| Crystal | Case | Theory | Remark | Result |
|---|---|---|---|---|
| Al vacancy on Al-terminated D023 Al3Zr(112) | unreconstructed surface, lowest-energy termination | r2SCAN | not checked against measurements; a lower path may exist; may include the magnetism of the slab's underside | effective attempt frequency ν* (Vineyard) for migration across [-110] 6.0 THz; ν$_{imag}$ at the saddle point (magnitude), across [-110] 2.0 THz |
| SiCl$_{2}$I* → SiCl$_{2}$* + I* on the Si-terminated C54-TiSi$_{2}$(111) surface | - | harmonic transition-state theory on optB88-vdW//rev-vdW-DF2 | the same calculation in rev-vdW-DF2 missed its lab check on barriers | log10 k$_{fwd}$ (s⁻¹) at 200 °C 11.6; log10 k$_{fwd}$ (s⁻¹) at 300 °C 11.7; log10 k$_{fwd}$ (s⁻¹) at 400 °C 11.8; log10 of the reverse rate constant in s⁻¹ at 300 °C, per site at unit coverages 10.2 |
| oxygen vacancy with incorporated hydrogen near the interface between amorphous Al$_{2}$O$_{3}$ and the amorphous InGa$_{3}$Zn$_{2}$O$_{8}$ beneath it | in the amorphous InGa$_{3}$Zn$_{2}$O$_{8}$, 2.6 Å away from interface 1 | r2SCAN | one site in one model; the passivant doesn't stay bonded at the defect; this method missed its lab check | O-H bond length, charge state +3 0.973 Å; harmonic-approximation O-H stretch wavenumber ν̃ at q = +3 3595 cm-1; anharmonic ν(O-H), q = +3 3381 cm-1; harmonic O-D stretching-mode wavenumber in the +3 charge state 2618 cm-1; O-D stretch frequency including anharmonicity, defect charge +3 2504 cm-1 |
| vacancy-compensated Mg-doped Pca2₁ HfO$_{2}$, Mg on 3.12% of cation sites and vacancies on 1.56% of O sites | (111) film under 0% biaxial strain, one quasirandom Hf$_{31}$MgO$_{63}$ supercell, lowest of the unconstrained polarization-reversal paths found, 32 f.u. reversed | r2SCAN | not checked against measurements | ΔE$_{sw}$ (switching barrier) 40.0 meV per formula unit |
| amorphous SiO2 with 4.1 OH per nm² | reaction O-[C4H12NSi]* + AlMe2(OiPr) → O-AlMe(OiPr)* + [C4H12NSi]Me (AlMe2(OiPr) = isopropoxodimethylaluminium) at a full inhibitor layer of bis(dimethylamino)dimethylsilane (bound by SiMe2(NMe2)2 + H* → SiC4H12N* + C2H7N; 2.1 per nm²), less one molecule per cell,, 1.45 nm² cell | ωB97M-V//r2SCAN+rVV10 | not checked against measurements; one patch of a glass that a learned potential made; the reference layer relaxed to a lower form; the slab has a lower form | E$_{TS}$ relative to the separated reactants 0.61 eV; transition-state energy relative to the adsorbed state 2.19 eV; ΔE, separated reactants → adsorbed products -1.29 eV; reaction energy from the separated reactants to the separated products -0.70 eV |
| β-Si3N4(0001) with 6.0 NH2 and 6.0 NH per nm² | C atom (bonded to 3 H and Ga; one of 3 alike) of intact adsorbed GaMe3, coverage 0.67 per nm² | r2SCAN ΔSCF on r2SCAN+rVV10 geometries | not checked against measurements | shift in carbon 1s binding energy from that of carbon bonded to 3 H and Ga in trimethylgallium vapour -2.39 eV; initial-state part of the C 1s shift (relative to C bonded to 3 H and Ga in gaseous GaMe3) -1.37 eV; final-state (screening) part of the C 1s shift (relative to C bonded to 3 H and Ga in gaseous GaMe3) -1.02 eV |
| amorphous Ta2O5 with 4.7 OH per nm² | reaction O-H* + HfCp(NMe2)3 → O-Hf(C5H5)(NMe2)2* + HNMe2 (HfCp(NMe2)3 = (cyclopentadienyl)tris(dimethylamido)hafnium), 1.27 nm² cell, gas at 10 Pa | transition-state theory on optB88-vdW//r2SCAN+rVV10 | r2SCAN+rVV10 missed its lab check on sticking probabilities; an upper limit; no saddle was found; one patch of a glass that a learned potential made; the slab has a lower form | log10 γ (γ = reaction probability per collision) at 250 °C 0.0 |
| a-InGaZnO$_{4}$ at a low density of 4.75 g/cm³ | O atom (neighbours Ga at 1.82 Å (which has 4 O), In at 2.10 Å (5 O), In at 2.13 Å (6 O)), pristine structure from quench run 2 | LAK ΔSCF on r2SCAN geometries | not checked against measurements; a learned potential made the glass | ΔBE(O 1s) relative to the O mean in the defect-free film -0.17 eV |